We ran DD-PBE0 on HSE06 geometries on P_Si–V_Si in 4H-CSi (4H polytype, charge -1, spin 1, on the hexagonal site of Si and the quasi-cubic site of Si, about Cs symmetry, nucleus: P with 4 C at 1.69 to 1.86 Å, part of the defect, 3.73 Å from the atom with the most spin) (remark: the isotropic part lacks core polarization) and found that its isotropic ³¹P hyperfine coupling a is -1.48 MHz and its axial ³¹P hyperfine coupling b (A∥ = a + 2b) is 0.49 MHz. When a pair of neutral C and Rb atoms in vacuum (head-on impact, CM-frame energies, lowest electronic state obtained) is calculated with scalar-relativistic r2SCAN (remark: not checked against measurements), the distance of closest approach (at 1000 eV) is 0.3899 Å and the distance of closest approach (at 3000 eV) is 0.2417 Å. We ran HSE06-D3(BJ)//r2SCAN+rVV10 on the etch step *GaCl2 + HF(g) → *GaCl2-F + H (on 1 N) (HF splitting its H-F bond) on GaN(0001), with three Cl for every four top Ga atoms (lateral cell area of 1.05 nm²) (remark: not checked against measurements; other bonds change too; the polar slab has an unscreened field) and found that its energy of the same dissociation (from the separated reactants to its lowest product found, which may be bonded otherwise than in the equation) is 0.57 eV. When a free-standing (110) film of 10 cation layers cut from zinc blende (F-43m) AlN (4.4 x 4.4 x 4.4 Å reference cell for hkl, uncovered surfaces) is calculated with PBEsol on r2SCAN+rVV10 geometries (remark: not checked against measurements), the surface energy (mean of both faces) is 2.46 J/m², the energy relative to the bulk wurtzite (P63mc) phase is 457.8 meV per cation, the energy of the crystal that it was cut from relative to the bulk wurtzite (P63mc) phase is 44.7 meV per cation and the magnitude of the difference between its faces' vacuum levels is 0.00 eV. When F⁻-induced Si–C bond scission in SiF3–CH3 (low-k SiCOH cluster model) in aqueous solution (1 further explicit water, etchant at 1 mol/L, associative path) is calculated with DLPNO-CCSD(T)/CBS//B3LYP-D4 plus ωB97M-V/SMD solvation (remark: this method missed its lab check; with so few waters the separated reactants lie too high, so the etchant seems too reactive), the Gibbs energy of the reactant complex relative to the separated reactants (25 °C) is 30.8 kJ/mol, the Gibbs energy of the first intermediate relative to the separated reactants (adduct, 25 °C) is -48.0 kJ/mol, the Gibbs energy of the second intermediate relative to the separated reactants (adduct, 25 °C) is -8.9 kJ/mol, the Gibbs energy of the third transition state relative to the separated reactants (Si-C breaks and H transfer, 25 °C) is 91.9 kJ/mol and the Gibbs energy of the product complex relative to the separated reactants (25 °C) is -148.6 kJ/mol. We ran ωB97M-V//r2SCAN+rVV10 on MeCHO adsorbed on α-cristobalite SiO2(101) with 4.9 single silanols per nm² (0.61 intact molecules per nm²) (remark: the same calculation in r2SCAN+rVV10 missed its lab check; at best metastable, as a reacted form is lower in r2SCAN+rVV10) and found that its adsorption energy (negative if bound) is -0.71 eV. When tetragonal (P42/nmc) Hf0.5Zr0.5O2 co-doped with 6.25 at.% Ga and 6.25 at.% Ta (cation basis) (unstressed, disorder represented by a single Hf14Zr14Ga2Ta2O64 quasirandom cell) is calculated with HSE (remark: not checked against measurements; the tetragonal cell is distorted, and is tetragonal only on average; the cell is held, and may deform if free), the mean optical permittivity is 4.48. We ran r2SCAN+rVV10 on the etch step (*Si)2Si(OH)2 + H2O(g) → (*Si)Si(OH)3 + *SiH (H2O breaking the Si-Si back bond; once the site has reacted with 1 H2O) on Si(111), with one H on each top Si atom (1.15 nm² cell) (remark: so low a frequency is only rough) and found that its lower bound on the transition state's imaginary frequency is 135 cm-1. When bis(ethylcyclopentadienyl)ruthenium adsorbed on a full inhibitor layer of acetylacetone (enol) (bound by Hacac → C5H7O2* + ½ H2; 3.4 per nm²) on bare TiN(100) (1.78 nm² cell) is calculated with rev-vdW-DF2//r2SCAN+rVV10 (remark: not checked against measurements; its electronic state is in doubt), the molecular adsorption energy (negative if bound) is -0.53 eV. We ran transition-state theory on ωB97M-V//r2SCAN+rVV10 on tricarbonyl(1,3-cyclohexadiene)ruthenium adsorbed on OH-terminated amorphous Al2O3 (7.2 OH nm⁻²) (1.11 nm² slab cell, gas phase at 10 Pa) (remark: not checked against measurements; one patch of a glass that a learned potential made; the slab has a lower form) and found that its log10 of the equilibrium fractional coverage by the intact molecule, ignoring reactions (250 °C) is -6.0. When interstitial F in amorphous In-Ga-Zn oxide (In:Ga:Zn = 2:1:1) (at a site where it rests at charge -1 as a fluoride ion, with F bonded to Zn at 2.02 Å, In at 2.13 Å, Fermi level at the conduction band minimum, against ½F2) is calculated with HSE (remark: a learned potential made the glass; not checked against measurements; one site in one model; includes a lasting rearrangement of the glass), the formation energy (charge -1) is -2.77 eV. When a vacancy on an inner site of S in free-standing monolayer TiS3 is calculated with rev-vdW-DF2 (remark: such values missed their lab check), the transition level above valence band (+2/+1) is -0.60 eV, the transition level below conduction band (+2/+1) is 0.90 eV and the transition level relative to the vacuum level (+2/+1) is -6.18 eV. We ran PBEsol ΔSCF on HSE06 geometries on an added O atom (bonded to 2 Si at 1.63 Å with an angle of 135°; 1.9 Å into the amorphous SiO2 from the interface) at an N dangling bond (backed by two Si) with O in place of the N (charge 0; 1.9 Å into the amorphous SiO2 from the interface) in a stack of nitrided SiO2/Si(001) (remark: atoms' shifts narrowly missed their lab check; one small model of the interface) and found that its core-level O 1s binding-energy shift (relative to the mean line inside the amorphous SiO2 without the defect) is -0.29 eV, its initial-state part of the O 1s shift (relative to the mean line inside the amorphous SiO2 without the defect) is 0.00 eV and its final-state (screening) part of the O 1s shift (relative to the mean line inside the amorphous SiO2 without the defect) is -0.29 eV. We ran r2SCAN+rVV10 on cluster of 4 W atoms on Pt(111) (lowest-energy flat-lying configuration) (remark: the program warned about an electronic state) and found that its shortest W-W distance within the cluster is 2.43 Å, its shortest distance to a surface Pt atom is 2.51 Å, its net Bader charge on the cluster is 2.31 e, its net Hirshfeld spin moment on the cluster is 0.6 μB and its adhesion energy against the free cluster frozen in this shape (positive if bound) is 14.86 eV. We ran HSE06 + transition-state theory with r2SCAN prefactors on V_O + 2H defect complex in low-density amorphous InGaZnO4 (5.53 g cm⁻³) (average over sites) (remark: a learned potential made the glass; not checked against measurements) and found that its log10 of the lowest-barrier hop's rate per second (charge 0, from two H on metals to H2, at 100 °C) is -5.5, its log10 of the lowest-barrier hop's rate per second (charge 0, from two H on metals to H2, at 250 °C) is -0.1 and its log10 of the lowest-barrier hop's rate per second (charge 0, from two H on metals to H2, at 400 °C) is 2.9. When the step with initial state cyclo[C(CH(CH2)2)CCHC(CH3)(O)CCH]* and final state cyclo[C(CH(CH)(CH2))CCHC(CH3)(O)CCH]* + H* on Ru (10-15) is calculated with optB88-vdW//rev-vdW-DF2 (remark: the same calculation in rev-vdW-DF2 missed its lab check), the activation barrier from the adsorbed reactant is 0.49 eV.